## YAl₃N₄ (space group Cm), substitutional cerium on the aluminum site (Ce_{Al}), chemically ordered alloy, 2a site, 4 N neighbors, mean bond length 1.96 Å
HSE06 results
remark: a charge may not be stable; not checked against measurements
lower end of the stable charge-state range: -3 e

## O-modified W(110) (4.7 O nm⁻² added to the bare surface), recoil ejection of W from the surface, W given 12.58 eV along the outward surface normal, 10 W-W and 2 W-O bonds to the rest of the surface, Δz = 1.15 Å below the highest atom, 0.85 nm² cell, 0 K, single run
r2SCAN molecular dynamics results
instantaneous Ek of W in the surface-normal direction at 15.43 fs: 10.74 eV
instantaneous Ek of W in the surface-normal direction at 32.27 fs: 8.73 eV
instantaneous Ek of W in the surface-normal direction at 47.24 fs: 7.55 eV
instantaneous Ek of W in the surface-normal direction at 68.24 fs: 5.64 eV
instantaneous Ek of W in the surface-normal direction at 89.24 fs: 4.18 eV
instantaneous Ek of W in the surface-normal direction at 116.24 fs: 2.38 eV

## wurtzite gallium mononitride, substitutional chlorine on the nitrogen site (Cl_{N}), charge state +2
r2SCAN + T-matrix results
remark: not checked against measurements; the defect's scattering is probably a little low; a charged defect's resonance can depend on the cell's size
lowest resonance frequency of phonon scattering from scattering phase shifts, sharp and broad resonances alike: 3.2 THz

## zirconium disilicide (space group Cmcm), chlorine diffusing interstitially, Cl substitutional on a Si site by kick-out in the ground state, highest saddle of [100] migration, Cl coordinated by 2 Zr + 8 Si, host Si atoms off their lattice sites
r2SCAN results
remark: rough, from a coarse k-mesh
trace of the relaxation volume tensor: 25.5 Å³